Compound	Space group	Case	Theory	Volume [Å^3/atom]
HfSiC$_{2}$	P3m1, trigonal	+3% uniaxial strain along [1-100]	rSCAN	13.2
Nb2VB6	R-3m	-	DFT (LDA)	8.5